Simulation summary

Within MACE-MPA-0 (machine-learned potential), HfZr2S2Te3Se (space group Cm) (remark: doubtful: it includes the strain energy of another functional's geometry) is found to have an enthalpy of mixing ΔH_mix from the Cm end members HfZr2S2Se4 and HfZr2S2Te4 of -0.026 meV/atom.
HfZr2S2Te2Se2 (space group Cm) was studied in TM (remark: doubtful: it includes the strain energy of another functional's geometry), where its enthalpy of mixing ΔH_mix from the Cm end members HfZr2S2Se4 and HfZr2S2Te4 equals 3.257 meV/atom.
HfZr2S2TeSe3 (space group Cm) was studied in rVV10, where its enthalpy of mixing ΔH_mix from the Cm end members HfZr2S2Se4 and HfZr2S2Te4 equals 3.621 meV/atom.